With revTPSS, we obtain for Sn3Si3N8 (Pm) ((010) in-plane biaxial strain of +2.4%) an electron effective mass m* of 0.26 m₀.
Calculations on Ba2InTaO6 (barium indium tantalate) (P4/mmm) with DFT (PBEsol) (remark: doubtful) yield an electron effective mass m* of 0.45 m₀.
With DFT (PBEsol), we obtain for Mg2TiSiO6 (R3) an electron effective mass m* of 2.09 m₀.
With rev-vdW-DF2, we obtain for wurtzite AlP (P63mc) an electron effective mass m* of 0.32 m₀.
Calculations on PbAl2B2O7 (R32) with DFT-LDA yield an electron effective mass m* of 1.62 m₀.
With DFT (PBE), we obtain for ScInO3 (P63/mmc) an electron effective mass m* of 0.29 m₀.
Calculations on SrPbZr2O6 (Pmm2) (on the lattice of CaPbZr2O6) with DFT (PBE) (remark: doubtful) yield an electron effective mass m* of 0.98 m₀.
With GLLB-SC, we obtain for Sn4S2SeTe (Pm) (+1% biaxial strain in (100), no Poisson relaxation) an electron effective mass m* of 0.26 m₀.
With GLLB-SC, we obtain for Li2GaAlO4 (C2/m) ((001) in-plane biaxial strain of +2%) an electron effective mass m* of 0.51 m₀.
Calculations on y-yttrium disilicate ([100] axis strained by +2%, remaining dimensions unchanged) with DFT (PBEsol) yield an electron effective mass m* of 0.47 m₀.
With DFT-LDA, we obtain for GaAlPSb (Pmm2) (remark: doubtful: the gap is so narrow that the bands may be inverted) an electron effective mass m* of 0.15 m₀.
Calculations on Zr3HfO8 (Pmm2) (+1% uniaxial strain along [001]) with DFT (PBEsol) yield an electron effective mass m* of 0.81 m₀.
Calculations on La2LuAlO6 (C2/m) (uniaxial strain ε = -3.6% along [010]) with r2SCAN meta-GGA yield an electron effective mass m* of 1.15 m₀.
Calculations on PbMgS2 (P3m1) with DFT (PBEsol) yield an electron effective mass m* of 0.47 m₀.
Calculations on BaCaTi2O6 (Amm2) with RPBE yield an electron effective mass m* of 0.97 m₀.
Calculations on BaSrZr2O6 (Amm2) with DFT-LDA yield an electron effective mass m* of 0.51 m₀.
Calculations on La2Mn2O7 (Fd-3m) with vdW-DF-cx yield an electron effective mass m* of 1.15 m₀.
With DFT (PBEsol), we obtain for MnS (R-3m) an electron effective mass m* of 0.71 m₀.
With DFT-LDA, we obtain for PbSnP2 (R3m) an electron effective mass m* of 0.37 m₀.
With rSCAN, we obtain for A-type yttrium oxide an electron effective mass m* of 0.79 m₀.
Calculations on pre-perovskite lead titanate ((110) in-plane biaxial strain of -2.25%) with r2SCAN meta-GGA yield an electron effective mass m* of 1.18 m₀.
With DFT (PBE), we obtain for Hf3ZrO8 (Amm2) (-0.75% biaxial strain in the (001) plane) an electron effective mass m* of 0.97 m₀.
With DFT (PBE), we obtain for Pb3Mg2S4Se (R3m) an electron effective mass m* of 0.30 m₀.
With optB88-vdW, we obtain for Rb2PtC2 (P-3m1) (at the lattice parameters of K2PtC2) an electron effective mass m* of 0.31 m₀.
Calculations on Cs2CuAlCl6 (P-3m1) with DFT-LDA yield an electron effective mass m* of 0.44 m₀.
Calculations on K3NaS2O8 (P-3m1) with rSCAN yield an electron effective mass m* of 0.51 m₀.
With DFT (PBEsol), we obtain for SrCaHfZrO6 (F-43m) (at p = 6 GPa) an electron effective mass m* of 0.48 m₀.
With PBE+D3(BJ), we obtain for MgZn3O4 (P3m1) ((0001) in-plane biaxial strain of -3.6%) an electron effective mass m* of 0.22 m₀.
Calculations on BaPbSn2O6 (Pmm2) (+2% biaxial strain in the (100) plane, other dimensions held) with DFT (PBE) (remark: doubtful: the gap is so narrow that the bands may be inverted) yield an electron effective mass m* of 0.20 m₀.
Calculations on Mg5ZnTe6 (P31m) with DFT (PBEsol) yield an electron effective mass m* of 0.16 m₀.
With TASK, we obtain for ZnCdSn2O6 (R3) an electron effective mass m* of 0.25 m₀.
With DFT (PBE), we obtain for NaBaZrBiO6 (F-43m) ((001) in-plane biaxial strain of -2.4%) an electron effective mass m* of 0.34 m₀.